DFT results

compound  functional  remark  result
H-transfer step from adsorbed BH2Cl to the Mo(111) surface, BH2Cl* → BHCl* + H*  rev-vdW-DF2  the barrier may be far too high, as the path may not begin at the reactant's lowest pose; a reactant or product has no intact minimum; further bonds break past the saddle  B-H distance in the transition state (breaking bond) 1.70 Å; magnitude of the transition state's imaginary frequency (rigid slab) 707 cm-1; net Bader charge on the adsorbate in the transition state -0.91 e; zero-point correction to the forward barrier -0.09 eV
dissociation of BH2OCH(CH2N(CH3)2)(CH3)* into BHOCH(CH2N(CH3)2)(CH3)* and H* on Ni(111)  rev-vdW-DF2  -  B-H distance in the transition state (breaking bond) 1.62 Å; magnitude of the transition state's imaginary frequency (rigid slab) 362 cm-1; net Bader charge on the adsorbate in the transition state -0.13 e; zero-point correction to the forward barrier -0.06 eV
H-transfer step from adsorbed BH2Cl to the Cu(111) surface, BH2Cl* → BHCl* + H*  rev-vdW-DF2  -  B-H distance in the transition state (breaking bond) 1.89 Å; magnitude of the transition state's imaginary frequency (rigid slab) 629 cm-1; net Bader charge on the adsorbate in the transition state -0.39 e; zero-point correction to the forward barrier -0.11 eV
loss of one H from BHOC(CH3)(CHC(CH3)(O))* to form BOC(CH3)(CHC(CH3)(O))* and H* on ruthenium (0001)  rev-vdW-DF2  -  B-H distance in the transition state (breaking bond) 2.06 Å; magnitude of the transition state's imaginary frequency (rigid slab) 328 cm-1; net Bader charge on the adsorbate in the transition state -0.75 e; zero-point correction to the forward barrier -0.06 eV
loss of one H from BHOC(CH3)(CHC(CH3)(O))* to form BOC(CH3)(CHC(CH3)(O))* and H* on iridium (211)  rev-vdW-DF2  -  B-H distance in the transition state (breaking bond) 1.26 Å; magnitude of the transition state's imaginary frequency (rigid slab) 501 cm-1; net Bader charge on the adsorbate in the transition state 0.09 e; zero-point correction to the forward barrier -0.07 eV
dissociation of BHN(C(CH3)(NCH3))(CH3)* into BN(C(CH3)(NCH3))(CH3)* and H* on Co(0001)  rev-vdW-DF2  -  B-H distance in the transition state (breaking bond) 1.71 Å; magnitude of the transition state's imaginary frequency (rigid slab) 449 cm-1; net Bader charge on the adsorbate in the transition state -0.16 e